First-principles data

Compound  System  Theory  Remark  Result
RhCl3 adsorbed on Si-terminated MnP-type RhSi(011) (axes b < a < c) precovered with 7.6 Cl per nm²  1.58 nm² cell  r2SCAN+rVV10//rev-vdW-DF2  the same calculation in rev-vdW-DF2 missed its lab check on clean surfaces; the layer rearranges into a higher form than its reference, and a lower one may exist; an adsorbed state may be short-lived  adsorption energy (negative if bound) -2.75 eV
P21/c HfO2 with 3.12% of the cations replaced by Y and 3.12% by P  stress-free, one quasi-random Hf30YPO64 cell  r2SCAN  not checked against measurements  calculated band gap (counting any defect levels) 4.69 eV
missing oxygen atom near the interface of o-HfO2(100) on a-SiO2  0.3 Å into the orthorhombic HfO2 from interface 1  HISS  one site in one model; shallow levels aren't counted  stable charge with the Fermi level at the VBM of orthorhombic HfO2 2 e; stable charge with the Fermi level at the CBM of orthorhombic HfO2 -2 e
CH3 adsorbed on Si-terminated NbSi2(10-12) precovered with 16.3 F per nm²  1.53 nm² cell  optB88-vdW//rev-vdW-DF2  the same calculation in rev-vdW-DF2 missed its lab check on clean surfaces; the surface itself rearranges; the layer rearranges into a higher form than its reference, and a lower one may exist; the layer has a lower arrangement that the search missed; may include a further rebuilding of the surface  adsorption energy (negative if bound) -2.22 eV; change in adsorption energy from the clean surface (positive if weaker) 0.27 eV
bare Cu(111) surface  surface Cu atom (bonded to 9 Cu, and to Zr of the adsorbate; 0.1 Å above the adsorbate-free surface's top heavy atom) beside intact adsorbed Zr(NMe2)4, coverage 0.67 per nm²  RPBE ΔSCF on r2SCAN+rVV10 geometries  its lab check passed, but had no case like this  core-level Cu 2p3/2 binding energy (from the Fermi level, calibrated to one measured line) 932.63 eV; core-level Cu 2p3/2 binding-energy shift (relative to the substrate's own line) -0.18 eV
(001) silicon with HfO2 over an interlayer of SiO2  O atom (bonded to 2 Si at 1.60 Å with an angle of 152°; 2.6 Å from the defect's centre; 2.9 Å into the amorphous SiO2 from the SiO2/HfO2 interface nearest the channel's upper face) at interstitial O (charge 0; 1.1 Å into the amorphous SiO2 from the Si/SiO2 interface at the channel's upper face) in a stack  HSE06 ΔSCF  atoms' shifts narrowly missed their lab check; one small model of the interface; atoms move off their sites  core-level O 1s binding-energy shift (relative to the same atom without the defect) -0.01 eV
a shorted capacitor of polar (Pca21) Hf0.5Zr0.5O2 (001) between N-ended TiN(111) electrodes  8 cation planes thick, ordered alloy, rock-salt TiN strained to fit the film, abrupt single-domain model, polarization counted from cubic fluorite, with 1/2 O added and 1/2 H added for each outermost cation at its top interface, polarized away from the top interface  r2SCAN+rVV10  not checked against measurements; an electrode reconstructed  out-of-plane electric field in the film (negative if it opposes the polarization) 6.2 MV/cm
Pd in place of one Ti atom 2.2 Å below the Ti(0001) surface  -  rev-vdW-DF2  this method missed its lab check on pure metals; magnetic, but relaxed without spin  substitution energy (Pd taken from solid Pd, Ti returned to solid Ti) -0.65 eV; segregation energy (from the like site 4.5 Å deep, negative if this site is favored) 0.35 eV